First-principles data

r2SCAN+rVV10 predicts that one Ne atom in amorphous LaAlO3 (at one cell's lowest site, centred 2.5 Å from the nearest atom of the undisturbed glass, closest contact Ne to O 2.64 Å) (remark: not checked against measurements; a learned potential made the glass; a structure isn't fully relaxed; a lower site may be missing) has a solution energy (relative to the free gas, negative if bound) of 0.28 eV and a zero-point energy correction to the solution energy of 0.03 eV. HSE06 ΔSCF on r2SCAN+rVV10 geometries gives a surface Zr atom (bonded to 6 O, and to Cl of the adsorbate; 1.3 Å below the adsorbate-free surface's top heavy atom) beside the adsorbed product of the step O-H* + AlMe2Cl → O-AlMeCl* + CH4 on hydroxylated m-ZrO2(-111) at a bridging OH coverage of 4.5 nm⁻² (at a coverage of 0.75/nm²) (remark: its lab check passed, but had no case like this; its calibration, in a metal, may not carry over; the product may have lower forms; less sure for a transition metal in a compound) a Zr 3d5/2 BE (vs. E_vac of the adsorbate-free surface, one-point calibration to experiment) of 186.56 eV. PBEsol gives interstitial Co (Co_i) diffusion in cubic scandium oxide (path: the lowest for long-range travel, charge +1) (remark: the supercell may bias an open shell's anisotropy; not checked against measurements) a lowest slope of migration energy vs. tensile biaxial strain in the (001) plane among hop orientations of -75 meV/%, a rate of change of the diffusion barrier with equibiaxial tensile strain in the (001) plane, highest value over orientations of -9 meV/%, a minimum strain derivative of the migration barrier over orientations, uniaxial stress along [110] (tensile strain positive) of -61 meV/% and a max. dE_m/dε over orientations (uniaxial stress ∥ [110], tensile ε > 0) of 52 meV/%. ωB97M-V/C-PCM//B3LYP-D4 gives Ga–O bond cleavage in Ga(OH)F(H2O)-OGa(OH)2(H2O) (a cluster model of Ga2O3) by HCl in aqueous solution (explicit solvation by 3 extra waters, 1 molar etchant in preassociated form, bond from metal to entering group formed first) (remark: this method missed its lab check; the metal has fewer neighbors than in many solids, so may react far more easily than its film; the metal may hold too few waters; ωB97M-V's barriers on metals are below measured ones; forms with a further bridge, which can be much lower, were left out) an overall free-energy barrier ΔG‡ (25 °C, largest climb from the reactants or any earlier minimum) of 51.4 kJ mol⁻¹ and a log10 of the Eyring rate constant per bond (s⁻¹) at 25 °C and 1 M preassociated etchant of 3.8. rev-vdW-DF2 gives an ordered monolayer of the carboxylic acid C12H22O2 (R-COOH → RCOO* + ½ H2, R = undec-10-enyl) on bare Ir(111) (5.24 molecules per nm², 1 per cell) (remark: this kind of calculation missed its lab check; such changes were mostly too negative) an overlayer-induced change in work function ΔW of -1.90 eV. HISS predicts that Ge_Si–Ge_Si in beta-silicon nitride (spin magnetic moments of 1 and 0 μB in charge states -1 and -2, respectively, metastable in charge state -2) (remark: one charge is never the lowest (negative U); such values missed their lab check) has a vertical photoionization energy for electron emission from charge state -2 of 2.42 eV and a vertical photoluminescence energy for hole capture at charge -2 of 4.20 eV. r2SCAN+rVV10//rev-vdW-DF2 gives NO adsorbed on Ru(0001) precovered with 5.9 CH3 per nm² (1.02 nm² cell) (remark: the same calculation in rev-vdW-DF2 missed its lab check on clean surfaces) an adsorption energy, with more negative values meaning stronger binding of -2.85 eV and an adsorption energy relative to that on the clean surface (positive = destabilized) of 0.05 eV. ωB97X-D3(BJ) gives the product complex of the gas-phase ligand exchange Zr(N(CH3)2)4 + AlCl3 → Zr(N(CH3)2)3Cl + Al(N(CH3)2)Cl2 (singlet) an entropy with respect to the infinitely separated reactants (298 K, 1 bar) of -225.8 J/(mol K), a N–Al bond length (additional bond between the reactants) of 1.89 Å, a N-Al MBO (additional reactant–reactant bond) of 0.71 and a sum of Hirshfeld charges on the atoms of the first reactant of 0.33 e. ωB97M-V/SMD//B3LYP-D4 gives the fourth transition state in the aqueous cleavage of the Ti-N bond of Ti(OH)3-NH2 (a cluster model of the oxidised surface of a nitride of Ti) by H2O2 (keeping its O-O bond) (3 further explicit waters, etchant at 1 mol/L, a path on which the metal first binds the new group; at this point: Ti-N breaks) a WBI of the Ti–N bond to the leaving group of 0.09. r2SCAN+rVV10 gives a free-standing (110) film of 6 cation layers cut from tetragonal (P42/nmc) Hf0.5Zr0.5O2 (indexed on a 3.6 × 3.6 × 5.2 Å cell, Hf and Zr in alternate planes, with 2 × (O added as a peroxide) on each face per 26 Å² cell) (remark: not checked against measurements; it may have no barrier to the lower form; only metastable) a cation layer 1 effective coordination number (layers numbered from the surface, mean of top and bottom) of 7.5. r2SCAN+rVV10 gives a monolayer of TiOF2 isostructural with NbOI2 (in a form with the cell's two metals shifted opposite ways, on its own relaxed lattice) (remark: not checked against measurements; the polar form is unstable) a relative energy vs. the polar state of -46.69 meV per 8-atom cell. PBEsol gives the band of the antisymmetric Hf-O stretch of O bonded to two Hf (one mode per cell) at the reacting site after the step O-HfCl3* + H2O → O-HfCl2(OH)* + HCl (earlier: HfCl4 binds at O-H and loses Cl as HCl) on amorphous HfO2 with 6.7 OH/nm² (in-plane cell area of 1.2 nm²) (remark: one small patch, and a learned potential made the glass; the product may have lower forms) a mean internuclear distance r of the bonds taking part in the stretch of 1.907 Å.